Simulation summary

Q: What does r²SCAN+D3(BJ) give for P substituting for S (next to 6 Hf) in ZrHfCS (#187) (1 out of 8)?
A: The substitutional energy is 0.96 eV.

Task: estimate the r²SCAN+rVV10 result for Y₈SbTe₄Se₃ (#166).
Answer: near-Fermi-level density of states (DOS, window half-width ≈ 0.4 eV) 0.432 states/eV per atom

Task: estimate the r²SCAN result for Cl substituting for Br (2-fold site) in KBr₃ (#166) (1 out of 24).
Answer: cell parameter a 5.291 Å, lattice constant c 23.24 Å, average bond length at the dopant site (2 nearest neighbors) 2.449 Å and volume change per atom -0.311 %

Q: What does GGA-PBEsol give for a (112̄0)-oriented Al₄CuTi₂ surface (#160) (4.2 Å slab) (remark: doubtful: the cells may differ in a second way, such as a distortion that only some of them made, so their differences needn't come from the stated change)?
A: The vacuum work function is 4.07 eV.

Q: What does r²SCAN give for Ni substituting for Cu in Pd4Cu (I4/mmm) (1 in 5) (remark: doubtful: the cells may be in different spin or electronic states, so their differences needn't come from the stated change)?
A: The substitutional energy is 0.00 eV.

Q: What does PET-MAD-S 1.6 (machine-learned potential) give for In substituting for Ge (site 1 of 3) in La2Cu3GaGe4 (P-4m2) (1 in 16)?
A: The substitutional energy is 0.21 eV.

Q: What does r²SCAN give for Be₈S₇O (#44)?
A: The mean atomic volume is 14.0 Å^3/atom.

Task: estimate the SOGGA result for Ga substituting for Si (3-fold site) in CoCeSi₂ (#63) (1 out of 16).
Answer: substitutional energy 0.73 eV